Calculated properties

Q: What does r2SCAN+U give for CrO$_{3}$V in P6$_{3}$/mmc?
A: The ΔE$_{f}$ is -2.30 eV/atom.

Q: What does r2SCAN give for CoKO$_{2}$ in P4/nmm?
A: The misfit strain for the best symmetry-preserving match to Fe(001) is 7.0 %, the smallest commensurate supercell area on Fe(001) with at most 2% strain is 74 Å², the epitaxial strain on Fe(001) (best simple symmetry-preserving lattice match) is 7.0 % and the in-plane strain for the best simple epitaxial match to the iron (001) substrate is 7.0 %.

Q: What does r2SCAN+rVV10 give for As$_{4}$Ca$_{9}$O$_{2}$Sb$_{2}$ in I4/m?
A: The ΔE$_{f}$ is -1.73 eV/atom.

Task: estimate the r2SCAN+U result for BaFe$_{2}$LaO$_{5}$ in P4/mmm.
Answer: calculated VBM–CBM gap 0.87 eV

Task: estimate the r2SCAN result for As$_{4}$FeSr$_{2}$Zn$_{3}$ in P3m1.
Answer: epitaxial strain on Ni(111) (best simple symmetry-preserving lattice match) 1.6 %

Q: What does r2SCAN give for Mn$_{4}$PbRu$_{2}$Te$_{2}$ in I4/mmm?
A: The cell volume per atom is 20.0 Å^3/atom.

Task: estimate the r2SCAN result for Ir$_{2}$Mn$_{5}$PtTe$_{2}$ in P4/nmm.
Answer: ΔE$_{f}$ -0.52 eV/atom

Task: estimate the r2SCAN+U result for γ-FeNaO$_{2}$.
Answer: epitaxial strain on Ni(001) (best simple symmetry-preserving lattice match) 11.6 %

Task: estimate the r2SCAN+rVV10 result for As$_{2}$Ca$_{9}$O$_{2}$Sb$_{4}$ in I4/m.
Answer: misfit strain for the best symmetry-preserving match to Si(001) 0.9 %, smallest commensurate supercell area on Si(001) with at most 2% strain 59 Å² and in-plane strain for the best simple epitaxial match to the silicon (001) substrate 0.9 %

Task: estimate the r2SCAN+U result for Cl$_{7}$K$_{3}$Mn$_{2}$ in I4/mmm.
Answer: ΔE$_{f}$ -1.95 eV/atom

Task: estimate the r2SCAN result for RbSrAs in P4/nmm.
Answer: calculated VBM–CBM gap 1.29 eV

Q: What does r2SCAN give for BaMgGeO4 in I-4?
A: The ΔE$_{f}$ is -2.57 eV/atom.